Calculated properties

According to PBEsol, Si: silicon with 1 F, 1 Sb and 1 Si added, structure b5661e has an energy relative to the initial configuration of -0.04 eV.